First-principles data

We ran r2SCAN+D3(BJ) on trigonal Pt2Sn2VS10 (P-3m1, #164) (remark: doubtful: it includes the strain energy of another functional's geometry) and found that its formation energy per atom is -0.61 eV per atom.